Simulation summary

Task: estimate the PBEsol result for orthorhombic ordered Sn0.375Si0.125Ge0.5 (space group #25) (P = 3 GPa).
Answer: mean atomic volume 25.4 Å^3/atom

Task: estimate the HSE06 result for tetragonal La2NiGaC (space group #123).
Answer: mean atomic volume 21.3 Å^3/atom

Task: estimate the HSE06 result for tetragonal Rh6CuNiAl4 (space group #139) ((100) in-plane biaxial strain of -2.25%).
Answer: mean atomic volume 12.6 Å^3/atom

Q: What does HISS+SOC give for rhombohedral Ga3AlP3Sb (space group #160)?
A: The mean atomic volume is 22.0 Å^3/atom.